{"formula": "TiNbFe₂", "sg": "#123", "xc": "DFT-r2SCAN", "average QTAIM atomic volume of Ti [Å3]": 10.3, "average QTAIM atomic volume of Nb [Å3]": 14.4, "average QTAIM atomic volume of Fe [Å3]": 15.7}
{"formula": "YPtGe₂", "sg": "#63", "xc": "DFT-r2SCAN", "average QTAIM atomic volume of Y [Å3]": 16.1, "average QTAIM atomic volume of Pt [Å3]": 24.0, "average QTAIM atomic volume of Ge [Å3]": 19.1}
{"formula": "Pt₂SnSb₃", "sg": "#6", "xc": "DFT-r2SCAN", "average QTAIM atomic volume of Pt [Å3]": 23.6, "average QTAIM atomic volume of Sn [Å3]": 22.0, "average QTAIM atomic volume of Sb [Å3]": 24.2}
{"formula": "La₂ScZrO", "sg": "#123", "xc": "DFT-r2SCAN", "average QTAIM atomic volume of La [Å3]": 27.2, "average QTAIM atomic volume of Sc [Å3]": 17.0, "average QTAIM atomic volume of Zr [Å3]": 35.1, "average QTAIM atomic volume of O [Å3]": 12.8}
{"formula": "Eu2P3N7", "sg": "P-421m", "xc": "DFT-r2SCAN", "average QTAIM atomic volume of Eu [Å3]": 15.3, "average QTAIM atomic volume of P [Å3]": 3.5, "average QTAIM atomic volume of N [Å3]": 14.4}
{"formula": "Ag₂MnV₂Te₆", "sg": "#12", "xc": "r²SCAN+rVV10", "average QTAIM atomic volume of Ag [Å3]": 20.4, "average QTAIM atomic volume of Mn [Å3]": 12.7, "average QTAIM atomic volume of V [Å3]": 12.2, "average QTAIM atomic volume of Te [Å3]": 33.8}
{"formula": "La2Co2P2N", "sg": "C2/m", "xc": "DFT-r2SCAN", "average QTAIM atomic volume of La [Å3]": 20.4, "average QTAIM atomic volume of Co [Å3]": 11.6, "average QTAIM atomic volume of P [Å3]": 21.2, "average QTAIM atomic volume of N [Å3]": 12.0}
{"formula": "Fe₂PtCu", "sg": "#139", "xc": "DFT-r2SCAN", "average QTAIM atomic volume of Fe [Å3]": 10.8, "average QTAIM atomic volume of Pt [Å3]": 18.7, "average QTAIM atomic volume of Cu [Å3]": 11.3}
{"formula": "YScSb", "sg": "#139", "xc": "r²SCAN+rVV10", "average QTAIM atomic volume of Y [Å3]": 18.8, "average QTAIM atomic volume of Sc [Å3]": 17.1, "average QTAIM atomic volume of Sb [Å3]": 41.1}
{"formula": "Tl₂CaFe₃F₁₂", "sg": "#12", "xc": "r²SCAN+U", "average QTAIM atomic volume of Tl [Å3]": 34.7, "average QTAIM atomic volume of Ca [Å3]": 12.1, "average QTAIM atomic volume of Fe [Å3]": 8.0, "average QTAIM atomic volume of F [Å3]": 15.5}
{"formula": "Y2BiRuO8", "sg": "Cmmm", "xc": "DFT-r2SCAN", "average QTAIM atomic volume of Y [Å3]": 12.4, "average QTAIM atomic volume of Bi [Å3]": 14.3, "average QTAIM atomic volume of Ru [Å3]": 10.2, "average QTAIM atomic volume of O [Å3]": 14.3}
{"formula": "Pd₃Pt₂Zn", "sg": "#65", "xc": "DFT-r2SCAN", "average QTAIM atomic volume of Pd [Å3]": 14.6, "average QTAIM atomic volume of Pt [Å3]": 17.0, "average QTAIM atomic volume of Zn [Å3]": 10.5}